DFT results

At the DFT (PBEsol) level, neutral Mn on the Fe site (Mn_Fe) in Fe1 Mn3 Sc2 [P6₃/mmc, #194] (simulation box of 36 atoms) shows a density of electronic states g(E) within roughly 0.4 eV on either side of the Fermi level of 1.114 states/eV per atom, a spin polarisation near the Fermi level of 4.39 %, a total spin moment per cell of 8.159 μB and a maximum site-projected spin moment of 1.130 μB. At the r2SCAN meta-GGA level, a neutral vacant Zn site (Vac_Zn) (site 1 of 3) in Ca1 Sr2 Zn9 [C2/m, #12] (simulation box of 36 atoms) shows a density of electronic states g(E) within roughly 0.4 eV on either side of the Fermi level of 0.445 states/eV per atom. At the DFT (PBEsol) level, a neutral vacant La site (Vac_La) (next to 2 P, 1 Rh and 3 S) in La6 P2 Rh1 S3 [C2/m, #12] (simulation box of 36 atoms) shows a density of electronic states g(E) within roughly 0.4 eV on either side of the Fermi level of 0.421 states/eV per atom. At the r2SCAN meta-GGA level, a neutral Mo-on-Mg antisite in MgZr2Mo [P4/mmm] (32-atom cell) shows a density of electronic states g(E) within roughly 0.4 eV on either side of the Fermi level of 0.936 states/eV per atom. At the BEEF-vdW level, Cu2 Hf3 Zn9 [C2/m, #12] shows a density of electronic states g(E) within roughly 0.4 eV on either side of the Fermi level of 0.475 states/eV per atom. At the MS-PBEl level, Pb at the Sn position (Pb_Sn) (5-fold site) in Rh4 Sb1 Sn3 Sr2 [C222, #21] (site fraction 1/9) shows a density of electronic states g(E) within roughly 0.4 eV on either side of the Fermi level of 0.545 states/eV per atom. At the DFT (PBEsol) level, TiNb5Ge2 [Amm2] shows a density of electronic states g(E) within roughly 0.4 eV on either side of the Fermi level of 0.756 states/eV per atom, a highest Γ-point phonon frequency of the simulation cell of 265.6 1/cm and a ΔE_mix vs. Cmcm Ti₃Ge and Cmcm Nb₃Ge of 23.03 meV/atom. According to DFT-LDA, a neutral vacant Pd site (Vac_Pd) (12-fold site) in Pd5 Se1 Sn1 [P4/mmm, #123] (simulation box of 28 atoms) has a density of electronic states g(E) within roughly 0.4 eV on either side of the Fermi level of 0.599 states/eV per atom. According to DFT-LDA, Pd at the Ir position (Pd_Ir) in Ir3 Ru1 [P6₃/mmc, #194] (site fraction 1/18) has a density of electronic states g(E) within roughly 0.4 eV on either side of the Fermi level of 1.106 states/eV per atom. According to r2SCAN+rVV10, Ga at the Cr position (Ga_Cr) in Cr1 Cu3 Se4 [P4̄3m, #215] (site fraction 1/4) has a density of electronic states g(E) within roughly 0.4 eV on either side of the Fermi level of 0.553 states/eV per atom, a spin polarisation near the Fermi level of 22.45 %, a total spin moment per cell of 2.305 μB and a maximum site-projected spin moment of 1.780 μB. According to r2SCAN+SOC, neutral interstitial B (Bᵢ) in Mg1 N1 Zr3 [Pmmm, #47] (simulation box of 30 atoms) has a density of electronic states g(E) within roughly 0.4 eV on either side of the Fermi level of 0.510 states/eV per atom. According to r2SCAN meta-GGA, Pt at the Pd position (Pt_Pd) in Pd1 V7 [I4/mmm, #139] (site fraction 1/4) has a density of electronic states g(E) within roughly 0.4 eV on either side of the Fermi level of 0.967 states/eV per atom. At the HSE06 hybrid DFT level, Mo1 Ti3 Zn2 [Cmmm, #65] shows a density of electronic states g(E) within roughly 0.4 eV on either side of the Fermi level of 0.668 states/eV per atom. At the rVV10 level, a neutral vacant Co site (Vac_Co) (next to 6 Te) in Co3 Te4 [R3̄m, #166] (simulation box of 28 atoms) shows a density of electronic states g(E) within roughly 0.4 eV on either side of the Fermi level of 0.970 states/eV per atom, a spin polarisation near the Fermi level of -21.97 %, a total spin moment per cell of 4.793 μB and a maximum site-projected spin moment of 0.700 μB. According to r2SCAN meta-GGA, Al at the Ni position (Al_Ni) in Ni2 Si2 Zr1 [I4/mmm, #139] (site fraction 1/10) has a density of electronic states g(E) within roughly 0.4 eV on either side of the Fermi level of 0.453 states/eV per atom. At the r2SCAN+rVV10+SOC level, Pt2 Te3 [R3̄c, #167] shows a density of electronic states g(E) within roughly 0.4 eV on either side of the Fermi level of 0.484 states/eV per atom. According to DFT (PBEsol), Co6 Fe1 Ni2 [C2/m, #12] has a density of electronic states g(E) within roughly 0.4 eV on either side of the Fermi level of 1.084 states/eV per atom, a spin polarisation near the Fermi level of -55.86 % and a maximum site-projected spin moment of 2.520 μB. According to HSE06 hybrid DFT, a neutral Zr-on-Pd antisite (site 1 of 4) in YZr2Pd9 [P4/mmm] (24-atom cell) has a density of electronic states g(E) within roughly 0.4 eV on either side of the Fermi level of 0.328 states/eV per atom. According to HSE06 hybrid DFT, neutral Ni on the Cu site (Ni_Cu) in Al3 Cu1 Ni4 [P4/mmm, #123] (simulation box of 32 atoms) has a density of electronic states g(E) within roughly 0.4 eV on either side of the Fermi level of 0.337 states/eV per atom. At the DFT (PBEsol) level, Fe4Co3Ni [Pmmm] shows a density of electronic states g(E) within roughly 0.4 eV on either side of the Fermi level of 0.990 states/eV per atom, a spin polarisation near the Fermi level of -68.42 % and a maximum site-projected spin moment of 2.743 μB. At the optB88-vdW level, a neutral Ti-on-Pt antisite (site 1 of 2) in TiPt3Se8 [P-3m1] (36-atom cell) (remark: doubtful: the average over energy may be far from the value at the Fermi level itself, and can even change the other way) shows a density of electronic states g(E) within roughly 0.4 eV on either side of the Fermi level of 0.367 states/eV per atom. At the HSE06 hybrid DFT level, a neutral Ca vacancy in Ca2IrO4 [Cmmm] (28-atom cell) shows a density of electronic states g(E) within roughly 0.4 eV on either side of the Fermi level of 0.307 states/eV per atom. At the r2SCAN+D3(BJ) level, Bi2 I1 O4 Yb1 [P4/mmm, #123] shows a density of electronic states g(E) within roughly 0.4 eV on either side of the Fermi level of 1.378 states/eV per atom. According to LDA (VWN), B20 PtAl [P213] has a density of electronic states g(E) within roughly 0.4 eV on either side of the Fermi level of 0.237 states/eV per atom. At the MS-PBEl level, Sb1 Sc1 Sr1 [I4/mmm, #139] shows a density of electronic states g(E) within roughly 0.4 eV on either side of the Fermi level of 1.034 states/eV per atom. According to r2SCAN meta-GGA, a neutral In-on-Ta antisite (site 2 of 2) in Ta3In2Se6 [C2] (33-atom cell) (remark: doubtful: the cells may differ in a second way, such as a distortion that only some of them made, so their differences needn't come from the stated change) has a density of electronic states g(E) within roughly 0.4 eV on either side of the Fermi level of 0.177 states/eV per atom. According to DFT (PBEsol), Fe1 Ni1 Pd1 [P6̄m2, #187] has a density of electronic states g(E) within roughly 0.4 eV on either side of the Fermi level of 0.839 states/eV per atom, a spin polarisation near the Fermi level of -52.50 % and a maximum site-projected spin moment of 2.865 μB. According to DFT (PBEsol), Lu at the Y position (Lu_Y) (site 1 of 3) in Rh3 Y7 [P6₃mc, #186] (site fraction 1/28) has a density of electronic states g(E) within roughly 0.4 eV on either side of the Fermi level of 1.050 states/eV per atom. According to optB88-vdW, a neutral Ru-on-W antisite in Ta2WRu [Fm-3m] (32-atom cell) has a density of electronic states g(E) within roughly 0.4 eV on either side of the Fermi level of 0.543 states/eV per atom. According to r2SCAN-L, Ni6AuCu2Sn3 [I4/mmm] has a density of electronic states g(E) within roughly 0.4 eV on either side of the Fermi level of 0.559 states/eV per atom. At the r2SCAN-L level, WC-type tantalum nitride shows a density of electronic states g(E) within roughly 0.4 eV on either side of the Fermi level of 0.043 states/eV per atom. At the rev-vdW-DF2 level, a neutral vacant Ir site (Vac_Ir) in Ca1 Ir1 Ru1 Si2 [I4̄m2, #119] (simulation box of 25 atoms) shows a density of electronic states g(E) within roughly 0.4 eV on either side of the Fermi level of 0.483 states/eV per atom.